First-principles data

[RPA@r2SCAN] Mg4TaNbN6 in Cm, #8 (remark: doubtful: the cell and its end members may not have kept one structure): enthalpy of mixing ΔH_mix from the Cmc21 end members Mg2TaN3 and Mg2NbN3 = 19.28 meV per atom